Computed values

* KAl2H7 (P-1, #2): r2SCAN meta-GGA volume 11 Å³ per atom
* Hg2GeSe4 (I-4, #82): r2SCAN+rVV10 density 7.09 g/cm³, energy above competing phases -13 meV/atom, cohesive energy 2.62 eV/atom [measured: density = 7.241 g/cm³ (low-temperature tetragonal, 150 K, calculated from lattice parameters, X-ray)]